Calculated properties

When an O atom (bonded to 1 In, 1 Ga and 1 Zn; to 1 In, 1 Ga and 2 Zn without the defect; 3.20 Å from the defect) at interstitial H (charge -1; as a hydroxyl; nearest metals Ga at 2.5 Å, Ga at 2.5 Å, Zn at 2.6 Å, Zn at 3.0 Å and In at 3.3 Å) in a-InGaZnO4 is calculated with LAK on r²SCAN geometries (remark: such values missed their lab check; a learned potential made the glass; it may ionize in a larger cell; metals trap two of the electrons, and in HSE06 such forms are almost never as stable as charge +1; includes a lasting rearrangement of the glass), the C_Q(¹⁷O) is 4.43 MHz.